Calculated properties

When NiIrGe2 (P21/c, no. 14) (biaxial ε_∥ = -0.75%, (001) plane) is calculated with r²SCAN, the mean atomic volume is 14.4 Å³ per atom. We ran r2SCAN+rVV10 on Pd2SeS3 (P21, no. 4) (biaxial ε_∥ = -0.8%, (001) plane) and found that its mean atomic volume is 19.8 Å³ per atom.